Compound & Symmetry & Functional & Reflection dip wavelength λ$_{dip}$ [nm] & Reflectivity at the bottom of the spectral dip [%] \\
\hline
Mg$_4$NiRh & I422, no. 97 & r2SCAN & 440 & 49 \\
Y3Ru2Ge & P4/mmm & r2SCAN & 460 & 43 \\
Pt2InSn2 & P63/mmc & r2SCAN & 580 & 53 \\
LaMg$_3$Ge$_2$ & C2/m, no. 12 & r2SCAN & 650 & 49 \\
La$_2$Ir$_2$Ge & C2/c, no. 15 & r2SCAN & 460 & 46 \\
MnNiRuSi & F-43m & r2SCAN & 400 & 42 \\
Cu$_2$HgGeTeSe$_3$ & Cm, no. 8 & r2SCAN+rVV10 & 570 & 30 \\
YPd$_2$In & Fm$\bar{3}$m, no. 225 & r2SCAN & 460 & 20 \\